Crystal & Space group & Case & lab value & Functional & Remark & Result \\
\hline
orthorhombic ordered In$_{0.75}$Ga$_{0.25}$As$_{0.25}$Sb$_{0.75}$ & Amm2 & - & - & PET-MAD-S 1.6 (machine-learned potential) & - & bulk modulus 47 GPa \\
Ge2SSe & Amm2 & - & - & rev-vdW-DF2 & - & density 4.922 g/cm³; mean distance to the nearest neighbour 2.457 Å; lattice constant a 3.966 Å; lattice constant b 3.949 Å; lattice constant c 11.04 Å; mean distance from the Ge site to its first shell of neighbours 2.686 Å \\
orthorhombic copper germanium selenide & - & (001) plane strained biaxially by -1% & - & PBE+D3 & - & density of states within about 0.2 eV of the Fermi level 0.141 states/eV per atom \\
monoclinic InScAl$_2$O$_6$ (indium scandium aluminum oxide) & Cm & - & - & DFT-LDA & - & electron effective mass 0.38 electron masses \\
Sr2NbTiO6 & I4/m & - & - & GGA-PBE & - & density 5.348 g/cm³; mean distance to the nearest neighbour 2.139 Å; lattice constant a 5.646 Å; lattice constant c 8.026 Å \\
trigonal Be$_2$CaCS & P3m1 & - & - & PBE0@PBE & - & computed smallest direct gap 3.863 eV \\
Ti2HfCN2 & P3m1 & +1% biaxial strain in the (0001) plane & - & vdW-DF2 & - & density of states within about 0.2 eV of the Fermi level 0.408 states/eV per atom; energy relative to the unstrained cell 3.132 meV/atom; mean in-plane stress, positive in tension 4.481 GPa \\
rhombohedral ordered In$_{0.5}$Ga$_{0.5}$As & R$\bar{3}$m & constrained to the InGaTe$_2$ lattice & - & CHGNet 0.3.0 (machine-learned potential) & without LO-TO splitting & highest zone-center phonon 128 cm⁻¹ \\
cubic TaNiSi (tantalum nickel silicide) & F$\bar{4}$3m & - & - & SevenNet-0 (machine-learned potential) & - & lowest optical phonon at the zone centre (negative if imaginary) 227.6 cm⁻¹ \\
W2Se3S & - & sheet, +2% uniaxial strain along a shortest lattice vector & - & Stillinger-Weber (force field) & - & energy relative to the unstrained cell 4.575 meV/atom; uniaxial stress, positive in tension 2.377 N/m \\
monoclinic ordered Ge$_{0.25}$Si$_{0.75}$O$_2$ & C2 & -2% strain applied along the [001] axis & - & GGA-PBEsol & - & volume 14.5 Å³ per atom \\
double perovskite OsZnBa$_2$O$_6$ & - & - & - & r2SCAN meta-GGA & - & density of states within about 0.2 eV of the Fermi level 0.469 states/eV per atom; spin polarisation near the Fermi level 100 %; largest spin moment on one atom 1.389 μB \\
orthorhombic ZrTa$_2$WC$_4$ (zirconium tantalum tungsten carbide) & Cmmm & (010) plane strained biaxially by +2% & - & PET-OMat-S (machine-learned potential) & - & energy relative to the unstrained cell 18.86 meV/atom; mean in-plane stress, positive in tension 12.68 GPa \\
hexagonal WReSe$_4$ (tungsten rhenium selenide) & P$\bar{6}$m2 & at 1 GPa & - & rVV10 & doubtful: a missing or small moment may come from starting with too little spin, or none & density of states within about 0.2 eV of the Fermi level 0.658 states/eV per atom \\
tetragonal ordered SnS$_{0.2}$Se$_{0.2}$Te$_{0.6}$ & I4mm & (110) plane strained biaxially by +1% & - & CHGNet 0.3.0 (machine-learned potential) & - & energy relative to the unstrained cell 0.378 meV/atom; mean in-plane stress, positive in tension 0.203 GPa \\
orthorhombic ordered InTe$_{0.5}$S$_{0.5}$ & Ima2 & +2% strain applied along the [100] axis & - & r2SCAN meta-GGA & - & lattice constant a 6.988 Å; lattice constant b 8.319 Å; lattice constant c 8.292 Å; density 5.364 g/cm³; mean distance to the nearest neighbour 2.834 Å; shortest distance from S to its first shell of neighbours 2.505 Å \\
RbF & Fm-3m & +2% uniaxial strain along [110] & unstrained RbF (NaCl structure, Fm-3m): density = 3.8665 g/cm³ & DFT-LDA & - & density 4.223 g/cm³; mean distance to the nearest neighbour 2.730 Å; shortest distance from F to its first shell of neighbours 2.730 Å; longest distance from F to its first shell of neighbours 2.744 Å; mean transverse strain -0.718 % \\
rhombohedral BiTlSeTe & R3m & (0001) plane strained biaxially by -1% & - & GGA-PBEsol & - & strain normal to the (0001) plane 1.212 % \\
IrCoSi2 & P21 & +2.4% biaxial strain in the (001) plane & - & GGA-PBEsol & - & lattice constant a 4.677 Å; lattice constant b 4.709 Å; lattice constant c 4.463 Å; density 10.38 g/cm³; mean distance to the nearest neighbour 2.362 Å; shortest distance from Co to its first shell of neighbours 2.306 Å \\
RuCoNi2Al4 & Pmmm & - & - & GGA-PBE & - & magnetic moment 0.02 μB per atom \\
cubic Ni-Pt compound Ni$_7$Pt & Fm$\bar{3}$m & - & - & GGA-PBE & - & computed band gap 0.00 eV \\
monoclinic PdNi$_3$Ge$_4$ (palladium nickel germanide) & Pm & -3% strain along [100], no Poisson relaxation & - & GGA-PBE & - & density of states within about 0.2 eV of the Fermi level 0.322 states/eV per atom \\
trigonal Au-Ag-Sn compound Au$_2$AgSn$_2$ & P3m1 & - & - & GGA-PBEsol & - & density of states within about 0.2 eV of the Fermi level 0.357 states/eV per atom \\
tetragonal ordered AgAl$_{0.5}$Ga$_{0.5}$S$_2$ & I$\bar{4}$ & - & - & MS2 & - & hole mass (harmonic mean over directions) 0.795 m_e \\